We ran PET-OMAD-S (machine-learned potential) on Pb3Be3S2Se4 [Cm] (ε_[010] = +1.5%, uniaxial) and found that its E_strained − E_unstrained is 0.938 meV/atom and its uniaxial stress σ (positive in tension) is 0.837 GPa.